DFT results

* ordered Sn0.25Si0.75 (11-20) in R3m, H-capped slab of thickness 8.1 Å: GGA-PBEsol slab thickness between the outermost non-H nuclei 6.318 Å, shortest distance between non-H atoms 2.348 Å